Task: estimate the B3LYP-D4/C-PCM with no outer waters result for aqueous [Nb(C6H5O7)(OH)3]⁻ (distorted octahedral, singlet, ligand bound by 1 alcohol O and 2 carboxyl O, protonated at carboxyl O; ligand, in any protonation state: citrate).
Answer: bond length from Nb to the ligand's alcohol O 1.953 Å, d_min(Nb–O_carboxyl) 2.141 Å, d_max(Nb–O_carboxyl) 2.189 Å, length of the shortest Nb–OH bond 1.911 Å and longest Nb–OH bond length 1.916 Å